alpha-Ga2O3 (No. 167), arsenic replacing oxygen, charge state -1
functional: r²SCAN + T-matrix
remark: not checked against measurements; the defect's scattering is probably a little low; a charged defect's resonance can depend on the cell's size
lowest resonant phonon-scattering frequency (sharp or broad, from the scattering phase shifts): 2.0 THz

zinc-blende SiC, oxygen replacing carbon, defect charge +1, spin magnetic moment 1 μ_B
functional: r²SCAN + T-matrix
remark: not checked against measurements; the defect's scattering is probably a little low; a charged defect's resonance can depend on the cell's size; leaves out scattering by the defect's spin or reorientation
lowest resonant phonon-scattering frequency (sharp or broad, from the scattering phase shifts): 4.6 THz

diamond (C), tellurium on a lattice site, charge state +2
functional: HSE06 (partly with r²SCAN force constants) + T-matrix
remark: not checked against measurements; from a small supercell, whose images affect the defect strongly
lowest resonant phonon-scattering frequency (sharp or broad, from the scattering phase shifts): 6.7 THz

GaInZnO4 (No. 160), boron interstitial, ordered structure, +3 charge state
functional: PBEsol (partly with r²SCAN force constants) + T-matrix
remark: not checked against measurements; the defect's scattering is probably a little low; a charged defect's resonance can depend on the cell's size; the real, disordered material conducts heat much less well
lowest resonant phonon-scattering frequency (sharp or broad, from the scattering phase shifts): 1.9 THz

sphalerite ZnSe, fluorine replacing selenium, q = +1, F displaced from the lattice site after relaxation
functional: HSE06 (partly with r²SCAN force constants) + T-matrix
remark: not checked against measurements; the defect's scattering is probably a little low; a charged defect's resonance can depend on the cell's size
lowest resonant phonon-scattering frequency (sharp or broad, from the scattering phase shifts): 2.9 THz

corundum (Al2O3), rhodium replacing aluminum, charge state q = 0
functional: r²SCAN + T-matrix
remark: not checked against measurements
lowest resonant phonon-scattering frequency (sharp or broad, from the scattering phase shifts): 9.0 THz

B4 ZnO, O vacancy, charge state q = 0
functional: PBEsol (partly with r²SCAN force constants) + T-matrix
remark: not checked against measurements; a lower structure may have been missed; this charge state may not be the stable one
lowest resonant phonon-scattering frequency (sharp or broad, from the scattering phase shifts): 2.6 THz

beta-Si3N4, lanthanum replacing silicon, -1 charge state, La relaxes to an interstitial-like position next to the vacated site
functional: HSE06 (partly with r²SCAN force constants) + T-matrix
remark: not checked against measurements; the defect's scattering is probably a little low; a charged defect's resonance can depend on the cell's size; this method makes the pure crystal's conductivity far too high
lowest resonant phonon-scattering frequency (sharp or broad, from the scattering phase shifts): 2.4 THz

cubic AlP, hydrogen interstitial, charge state +1
functional: r²SCAN + T-matrix
remark: not checked against measurements; the defect's scattering is probably a little low; a charged defect's resonance can depend on the cell's size; rough, as an atom is too loosely held to be harmonic
lowest resonant phonon-scattering frequency (sharp or broad, from the scattering phase shifts): 1.5 THz

zinc-blende BP (F-43m), Y on B's site, charge +2, Y relaxed off the site
functional: r²SCAN + T-matrix
remark: not checked against measurements; rough, as its electronic state depends on the k-points; rough, as an atom is too loosely held to be harmonic; sensitive to a small gap between the defect's levels; its structure depends on the supercell's size
lowest resonant phonon-scattering frequency (sharp or broad, from the scattering phase shifts): 0.90 THz

zinc-blende BN, antimony replacing boron, defect charge +1, spin magnetic moment 1 μ_B
functional: HSE06 (partly with r²SCAN force constants) + T-matrix
remark: not checked against measurements; the defect's scattering is probably a little low; a charged defect's resonance can depend on the cell's size; leaves out scattering by the defect's spin or reorientation; from a small supercell, whose images affect the defect strongly
lowest resonant phonon-scattering frequency (sharp or broad, from the scattering phase shifts): 5.5 THz